* ferroelectric orthorhombic HfO2, Lu_Hf center, charge 0, spin 1/2, about C1 symmetry, nucleus: Hf with 7 O at 2.09 to 2.22 Å, 2.12 Å from the atom with the most spin: PBEsol on HSE06 geometries (remark: a lower, rearranged state exists; the defect's images may have set the spin's place; the electron may be partly the host's own; the isotropic part lacks core polarization) isotropic ¹⁷⁷Hf hyperfine coupling a -12.2 MHz, axial ¹⁷⁷Hf hyperfine coupling b (A∥ = a + 2b) -0.31 MHz
* HfZrO4 (hafnium zirconium oxide) [Pc], N_O-Sr_Hf, polar orthorhombic phase, Hf and Zr in alternate (001) planes, charge +2, spin 1/2, on the O site with 2 Hf and 1 Zr at a mean 2.11 Å, about C1 symmetry, nucleus: Hf with 7 O at 2.01 to 2.35 Å and 1 N at 2.65 Å, 2.65 Å from the atom with the most spin: PBEsol on HSE06 geometries (remark: the isotropic part lacks core polarization) isotropic ¹⁷⁷Hf hyperfine coupling a 3.08 MHz, axial ¹⁷⁷Hf hyperfine coupling b (A∥ = a + 2b) 0.75 MHz